Simulation summary

Calculations on the reaction Ru(cymene)(tmm)* → Ru(CH2C(CH)CH2)(cymene)* + H* on Ru(0001) precovered with 5.0 H per nm² (1.59 nm² cell, cymene: p-cymene, tmm: trimethylenemethane) with rev-vdW-DF2 (remark: this method missed its lab check on clean surfaces' barriers; the search may have missed a lower arrangement of the layer; the clean surface's value is doubtful) yield a coverage-induced shift of the transition-state energy from its clean-surface value, both relative to the gas phase of 0.27 eV.
With RPBE//rev-vdW-DF2, we obtain for NH3* → NH2* + H* on Mo(110) precovered with 1.7 C6H6/nm² (1.75 nm² surface supercell) (remark: the clean surface's cell may differ in width) a coverage-induced shift of the transition-state energy from its clean-surface value, both relative to the gas phase of 0.18 eV.